{"formula": "HfRh2Zn", "sg": "P4/mmm, no. 123", "xc": "DFT-HSE06", "calculated Eg [eV]": 0.00}
{"formula": "ZrV3P2", "sg": "I4mm, no. 107", "xc": "r2SCAN+SOC", "calculated Eg [eV]": 0.00}
{"formula": "TaMoCuPt", "sg": "Pmmm, no. 47", "case": "using the TaMoIrPt cell parameters", "xc": "DFT-HSE06", "calculated Eg [eV]": 0.00}
{"formula": "ordered In0.25Ga0.5Al0.25Sb", "sg": "Amm2, no. 38", "case": "(100)-plane biaxial strain: -2%", "xc": "DFT-r2SCAN", "calculated Eg [eV]": 0.46}
{"formula": "ordered Hg0.75Zn0.25Se", "sg": "R3m, no. 160", "xc": "r2SCAN+D4", "calculated Eg [eV]": 0.00}
{"formula": "Rb2KTlI4", "sg": "P2/m, no. 10", "xc": "LMBJ", "calculated Eg [eV]": 4.59}
{"formula": "NaZn2GaO4", "sg": "I-42m, no. 121", "xc": "SCAN", "calculated Eg [eV]": 2.04}
{"formula": "Hf2Ru", "sg": "P-3m1", "xc": "r2SCAN+rVV10", "calculated Eg [eV]": 0.00}
{"formula": "W2S3Te", "sg": "P3m1", "case": "+2% uniaxial strain along [11-20]", "xc": "HSE06+D3(BJ)", "calculated Eg [eV]": 0.66}
{"formula": "Na2CaSnSTe3", "sg": "Cm, no. 8", "case": "(100)-plane biaxial strain: +1%", "xc": "rSCAN", "calculated Eg [eV]": 1.31}
{"formula": "Hf2TiSe4S2", "sg": "P-1", "xc": "HSE06+D3(BJ)", "calculated Eg [eV]": 0.59}
{"formula": "3C-AlN", "case": "under uniaxial strain of +1.5% in the [111] direction", "xc": "DFT-PBEsol", "calculated Eg [eV]": 3.12, "experiment": "unstrained AlN (zinc blende, F-43m): band gap 5.34 eV (indirect)"}